Computed values

| compound | symmetry | case | theory | remark | result |
|---|---|---|---|---|---|
| amorphous SiO2 surface with an OH density of 4.1 nm⁻² | - | reaction O-H* + AlMe2(OiPr) → O-AlMe2* + iPrOH (AlMe2(OiPr) = isopropoxodimethylaluminium) at a full inhibitor layer of (dimethylamino)trimethylsilane (bound by SiMe3(NMe2) + H* → SiC3H9* + C2H7N; 2.8 per nm²), less one molecule per cell,, 1.45 nm² surface unit cell | HSE06-D3(BJ)//r2SCAN+rVV10 | not checked against measurements; from a constrained structure, not a true saddle; one patch of a glass that a learned potential made; the slab has a lower form; the true top may be higher | transition-state energy referenced to the reactants at infinite separation -0.73 eV; energy barrier with respect to the adsorbed state 0.38 eV |
| diamond cubic Si | Fd-3m | vacancy of Si next to interstitial F, charge -1, spin 1, about C3v symmetry, nucleus: Si with 4 Si at 2.35 to 2.36 Å, 3.89 Å from the atom with the most spin, mean of 3 alike | DD-PBE0 on HSE06 geometries | the isotropic part lacks core polarization | isotropic hyperfine interaction with the ²⁹Si nucleus -11.9 MHz; anisotropic ²⁹Si hyperfine constant b (A∥ = a + 2b) -1.55 MHz |
| initially bare TiN(100), then modified (N replaced by O: 1.4 per nm²) | - | recoil ejection of TiO from the surface, kick along the outward normal to the group TiO as a whole with ligands that it shared with its neighbours, which has 4 Ti-N and 4 O-Ti bonds to the surface and whose Ti lies 0.20 Å below the highest atom, 0.71 nm² cell at 0 K, one trajectory after a recoil of 11.17 eV | r2SCAN molecular dynamics | - | maximum pull-back force F_max(TiO) 5.13 eV/Å; Δz(TiO) at peak force 1.56 Å; TiO exit angle relative to the normal as it clears the surface 22 deg; surface-parallel component of the TiO translational energy at escape 0.11 eV; internal kinetic energy of TiO at the moment of escape 0.51 eV; total kinetic energy of the slab atoms at the moment the TiO comes clear 0.71 eV |
| amorphous Si3N4 with 4.3 NH2 and 4.3 NH per nm² | - | reaction N-H* + HfCl4 → N-HfCl3* + HCl at a full inhibitor layer of methanesulfonic acid (bound by MeSO3H + NH2* → CH3SO3* + NH3; 3.4 per nm²), less one molecule per cell,, 1.16 nm² cell, gas at 10 Pa | transition-state theory on HSE06-D3(BJ)//r2SCAN+rVV10 | not checked against measurements; an unconfirmed saddle; its edge-sharing tetrahedra may be unusually reactive; one patch of a glass that a learned potential made; the slab has a lower form; with estimated vibrations | log10 of the net rate per site in s⁻¹ at 150 °C, for this reaction in the absence of competing ones -1.6; log10 of the net rate per site in s⁻¹ at 250 °C, for this reaction in the absence of competing ones 0.4; log10 of the net rate per site in s⁻¹ at 350 °C, for this reaction in the absence of competing ones 0.3 |
| B substituted at the Ru position in non-crystalline Ru50Ta50 | - | averaged over sites | r2SCAN meta-GGA | not checked against measurements; a learned potential made the glass; only 2 sites gave a value; sites were chosen for an easy hop of the host's atom | ΔE‡ for the hop into a neighboring Ru vacancy 1.23 eV |
| the reactant complex of the gas-phase insertion WO2Cl2 + SiF2 → WO2(SiClF2)Cl | - | singlet | PBE0-D3(BJ)//ωB97X-D3(BJ) | not checked against measurements | ΔH_298 with respect to the isolated reactants -44.1 kJ mol⁻¹ |
| anatase TiO2 supercell of 8 formula units with 1 Ga and 1 Ta substituting for Ti | - | most stable ordering identified (P-42m), optimized at zero stress, undistorted anatase axes labeled so that a ≤ b | r2SCAN+rVV10 | this method missed its lab check | soft-mode wavenumber along a 254 1/cm; soft-mode frequency ω_s in the b direction 254 1/cm; wavenumber of the soft transverse optical phonon polarised along c 326 1/cm; soft-mode fraction of the ionic dielectric constant along a 0.60; b-axis soft-mode contribution normalized to the b-axis ionic dielectric constant 0.60; fraction of the c-axis ionic permittivity due to the soft mode 0.55 |
| ZnO (zinc oxide) | P6_3mc | wurtzite, (11-22)[11-2-3] shear, all other stress components relaxed | r2SCAN meta-GGA | - | τ_true at shear strain γ = 1.4% 0.70 GPa; τ_true at shear strain γ = 3.5% 1.68 GPa; τ_true at shear strain γ = 7% 3.22 GPa; τ_true at shear strain γ = 10.5% 4.53 GPa; τ_true at shear strain γ = 14% 5.51 GPa; τ_true at shear strain γ = 15.9% 5.69 GPa |
| trimethylaluminum (TMA) adsorbed on clean Cu(111) | - | coverage 1.14 × 10¹⁴ cm⁻², molecular state | r2SCAN+rVV10 | this method missed its lab check; counts from the monomer, though the vapour can be largely dimers | adsorbate binding energy E_b (more negative = stronger binding) -1.10 eV |
| hcp-Ru Σ7 (0001) twist GB with B at the boundary | - | 0.75 solute atoms/nm² | GGA-PBEsol | the same calculation in r2SCAN missed its lab check | most negative segregation energy among the sites, from the most stable site in bulk Ru (negative = attractive) -1.35 eV |
| bare CoSi2(111), ending in a Si-Co-Si trilayer | - | C atom (bonded to 3 H, and to Si of the surface) of intact adsorbed CH3, coverage 0.91 per nm² | r2SCAN ΔSCF on r2SCAN+rVV10 geometries | its lab check passed, but had no case like this | C 1s XPS peak position on a Fermi-referenced binding-energy scale calibrated with one measured line 283.17 eV |
| SiF3* → SiF2* + F* on the Si-terminated Mo5Si3(110) surface | - | - | harmonic transition-state theory on rev-vdW-DF2 | this method missed its lab check on barriers | log10(k_1/s⁻¹), forward step, T = 200 °C 6.8; log10(k_1/s⁻¹), forward step, T = 300 °C 7.9; log10(k_1/s⁻¹), forward step, T = 400 °C 8.6; log10 of the backward rate constant in site⁻¹ s⁻¹ at 300 °C and unit coverages 9.3 |
| wurtzite Al0.75Sc0.25N with La on 12.5% of the cation sites | - | stress-free, one quasi-random Al30Sc12La6N48 cell | r2SCAN meta-GGA | the same calculation in r2SCAN+rVV10 missed its lab check | ε∞ (E ⊥ c) 5.44; extraordinary component of the high-frequency dielectric tensor, E ∥ c 5.60 |
| amorphous Ga-Zn oxide (Ga:Zn = 2:1) | - | O atom (bonded to 3 Ga; 3.77 Å from the defect) at interstitial H (charge -1; as a hydroxyl; nearest metals Ga at 2.5 Å, Ga at 2.5 Å, Zn at 2.6 Å, Zn at 2.7 Å and Ga at 3.1 Å) | LAK on r2SCAN geometries | such values missed their lab check; a learned potential made the glass; metals trap two of the electrons, and in HSE06 such forms are almost never as stable as charge +1; includes a lasting rearrangement of the glass | ¹⁷O C_Q 6.34 MHz |
| antipolar orthorhombic Pbca Hf0.5Zr0.5O2 | - | in-plane cell vectors of the polar phase's (001) plane scaled by -2% biaxial strain, own orientation of lowest energy, one special quasi-random Hf16Zr16O64 cell | r2SCAN+rVV10 | not checked against measurements | energy difference from the polar Pca2_1 film, E − E_film(Pca2_1) -46.9 meV per formula unit |
| D019 Mg3Sn | - | structure optimized with r2SCAN | PBEsol + Boltzmann transport with a constant mean free path | the same calculation in r2SCAN missed its lab check; a component's sign depends on the scattering that is assumed | ordinary Hall coefficient for B ∥ a and ω_cτ ≪ 1 at 295 K (R_H < 0 for electrons) -3.35 ×10⁻¹⁰ m³/C; 295 K low-field ordinary Hall coefficient (B along c, electrons negative, holes positive) -1.39 ×10⁻¹⁰ m³/C; ordinary ⟨R_H⟩ (295 K, B → 0, orientation average) -2.69 ×10⁻¹⁰ m³/C |